| crystal | space group | system | functional | result |
|---|---|---|---|---|
| CaAg6O8 | Fm-3m | - | DFT (r2SCAN) | D_calc 5.56 g/cm3; cohesion energy 3.37 eV per atom; electronic DOS g(EF) 0.498 per eV per atom |
| CdI₃K | Pnma | - | the learned potential PET-MAD, at its own relaxed structure and not DFT's | MLIP-relaxed volume 38.25 A^3/atom; ML-potential energy of formation for structures optimised with the same potential -1.100 eV per atom; machine-learned force field energy above the hull of competing phases at MLFF-optimised geometries 30 meV/atom |
| CuIr₃Tm₂ | R3̄m | - | the learned potential PET-OMat, at its own relaxed structure and not DFT's | MLIP-relaxed volume 17.26 A^3/atom; ML-potential energy of formation for structures optimised with the same potential -0.700 eV per atom; machine-learned force field energy above the hull of competing phases at MLFF-optimised geometries 35 meV/atom |
| GdKTe₂ | R3̄m | - | r2SCAN+rVV10 | formation enthalpy -1.6 eV per atom |
| LaVO2N | Pna21 | - | DFT (r2SCAN) | calculated min. direct gap 0.89 eV |
| AuHgI₃ | P2₁ | non-spin-polarized | r2SCAN+rVV10 | bulk modulus B 13 GPa |
| ordered La₂I₀.₅Br₀.₅Cl₂ | Cm | - | r2SCAN+rVV10 | D_calc 4.66 g/cm3; cohesion energy 4.57 eV per atom |
| ordered Cs₀.₇₅Rb₀.₂₅Au | P3̄m1 | - | HSEsol | volume 38 A^3/atom |